Q: What does PBEsol give for Ti6Al3C2N [P6_322]?
A: The density of states within about 0.4 eV of the Fermi energy is 0.401 states/eV per atom.

Q: What does PBEsol+SOC give for Fe2BC3 [Fmm2]?
A: The density of states within about 0.4 eV of the Fermi energy is 0.460 states/eV per atom, the maximum site-projected spin moment is 2.025 μB and the magnitude of the largest atomic orbital magnetic moment is 0.077 μB.

Q: What does optB88-vdW give for LaPdZn [Pnma] (+2% [001] uniaxial strain)?
A: The density of states within about 0.4 eV of the Fermi energy is 0.660 states/eV per atom.

Q: What does BLYP give for NiPt3Si8 [Pm-3m] (+1.2% biaxial strain in the (110) plane)?
A: The density of states within about 0.4 eV of the Fermi energy is 0.320 states/eV per atom.

Task: estimate the r2SCAN result for RuBi2O6 [C2/m] (ε_biax = +1.6% in the (100) plane).
Answer: density of states within about 0.4 eV of the Fermi energy 0.297 states/eV per atom, energy relative to the unstrained structure 4.720 meV/atom and ⟨σ∥⟩ (tension positive) 3.699 GPa

Task: estimate the OFR2 result for Na2ScRuO6 [P4/mmm] (P4/mmm ordering, 33% unlike pairs).
Answer: density of states within about 0.4 eV of the Fermi energy 0.585 states/eV per atom, spin polarisation of the electronic states near the Fermi level 14.44 % and maximum site-projected spin moment 0.216 μB

Task: estimate the mBEEF result for MgYPd4SnPb [C2/m] (pressure: 5 GPa).
Answer: density of states within about 0.4 eV of the Fermi energy 0.391 states/eV per atom

Q: What does rMS-RPBEl give for D0c Pt3Al?
A: The density of states within about 0.4 eV of the Fermi energy is 0.487 states/eV per atom.

Task: estimate the PBEsol result for La6TiNbBi10 [P-31m] (ε_biax = -0.5% in the (0001) plane).
Answer: density of states within about 0.4 eV of the Fermi energy 0.571 states/eV per atom and ⟨σ∥⟩ (tension positive) -0.529 GPa

Q: What does HSE06 give for Co5Al6 [Immm] (-0.8% uniaxial strain along [100])?
A: The density of states within about 0.4 eV of the Fermi energy is 0.249 states/eV per atom, the energy relative to the unstrained structure is 0.826 meV/atom and the σ_uniaxial (tensile > 0) is -2.739 GPa.

Q: What does r2SCAN give for Ag5Te2Se [C2/c] (ε_biax = +1.2% in the (001) plane) (remark: doubtful: the average over energy may be far from the value at the Fermi level itself, and can even change the other way)?
A: The density of states within about 0.4 eV of the Fermi energy is 0.386 states/eV per atom.

Task: estimate the GFN1-xTB (tight binding) result for ordered Hf0.25Ti0.75Se2 [C2/m] (remark: doubtful: it relaxed to a cell whose proportions differ from the given one's by over 8%).
Answer: density of states within about 0.4 eV of the Fermi energy 1.620 states/eV per atom, Hill-averaged shear modulus GH 41.08 GPa, aggregate Young's modulus Y (VRH) 102.8 GPa, Poisson's ratio from the Hill-averaged bulk and shear moduli 0.251, longitudinal wave velocity of the polycrystalline aggregate 4.375 km s⁻¹ and transverse wave speed cT in a polycrystalline solid 2.521 km s⁻¹

Task: estimate the HSE06 result for Cu6MgGe [Amm2].
Answer: density of states within about 0.4 eV of the Fermi energy 0.218 states/eV per atom

Task: estimate the LAK result for CuCr5Se8 [F-43m] (ε_biax = +2.4% in the (001) plane).
Answer: density of states within about 0.4 eV of the Fermi energy 0.253 states/eV per atom, spin polarisation of the electronic states near the Fermi level 80.26 % and maximum site-projected spin moment 3.540 μB

Q: What does HSE06 give for Gd4SnPTe2 [P2/m] (P2/m ordering, 46% unlike pairs)?
A: The density of states within about 0.4 eV of the Fermi energy is 0.249 states/eV per atom, the spin polarisation of the electronic states near the Fermi level is 26.60 % and the maximum site-projected spin moment is 7.100 μB.

Task: estimate the r2SCAN-L result for Zr8Co3Cu [C222].
Answer: density of states within about 0.4 eV of the Fermi energy 1.231 states/eV per atom

Q: What does r2SCAN give for Al8N4P2SbAs [Cm]?
A: The density of states within about 0.4 eV of the Fermi energy is 0.157 states/eV per atom.

Task: estimate the r2SCAN result for Co3Pt4Cu5 [P3m1] (+0.75% [11-20] uniaxial strain).
Answer: density of states within about 0.4 eV of the Fermi energy 0.653 states/eV per atom, spin polarisation of the electronic states near the Fermi level -30.56 %, maximum site-projected spin moment 2.101 μB, energy relative to the unstrained structure 0.646 meV/atom and σ_uniaxial (tensile > 0) 1.978 GPa

Q: What does PBEsol give for Ge6Si5C3 [Cm]?
A: The density of states within about 0.4 eV of the Fermi energy is 0.093 states/eV per atom.

Q: What does LDA give for ordered Si3.5Ge0.5C3 [R3m] (pressure: 1 GPa) (remark: doubtful: the average over energy may be far from the value at the Fermi level itself, and can even change the other way)?
A: The density of states within about 0.4 eV of the Fermi energy is 0.124 states/eV per atom.

Q: What does PBEsol give for MnGe4 [Fmmm]?
A: The density of states within about 0.4 eV of the Fermi energy is 0.567 states/eV per atom and the maximum site-projected spin moment is 0.987 μB.

Task: estimate the r2SCAN-L result for Ag3GeS4 [Pmn2_1].
Answer: density of states within about 0.4 eV of the Fermi energy 0.626 states/eV per atom

Q: What does PBEsol+D3(BJ) give for BaPb3 [R-3m]?
A: The density of states within about 0.4 eV of the Fermi energy is 0.520 states/eV per atom.

Q: What does r2SCAN give for In2AlSe4 [P-42c]?
A: The density of states within about 0.4 eV of the Fermi energy is 0.329 states/eV per atom and the E − E(I-42m ordering) is 33.91 meV/atom.